compound & space group & system & functional & result & lab value \\
\hline
ordered ZnTe$_{0.5}$Se$_{0.5}$ & P-4m2 & - & r²SCAN & calculated band gap 1.47 eV & ZnTe0.5Se0.5 (alloy, F-43m): band gap 2.3 eV \\
N1 O2 Zr5 & C2/c & (11-2) face & r²SCAN & surface energy 1.83 J/m2 & - \\
Cr1 Mg1 O4 & Cmcm & temperature: 300 & HSE06 & lattice thermal conductivity in its best direction at 300 K by the Boltzmann equation in HSE06 10.84 W/(m K); mean lattice thermal conductivity with one isotope of each element at 300 K by the Boltzmann equation in HSE06 7.76 W/(m K); share of the heat-carrying phonons' scattering that is by four-phonon collisions at 300 K by the Boltzmann equation in HSE06 9.5 %; free path beyond which half of the heat is carried at 300 K by the Boltzmann equation in HSE06 18.5 nm; lattice thermal conductivity along a at 300 K by the Boltzmann equation in HSE06 10.84 W/(m K); lattice thermal conductivity along b at 300 K by the Boltzmann equation in HSE06 6.65 W/(m K) & - \\
Y4Pd3Al16 & P4/mmm & wavelength: 633, thickness: 10 & PBEsol & yellowness b* -1; chroma C* 1; share of sunlight that a flat surface absorbs 40 %; transmittance of daylight through a film 10 nm thick 15 %; width of the hyperbolic range of photon energy 0.00 eV; contrast of the reflectance between polarisations at 633 nm 5 points & - \\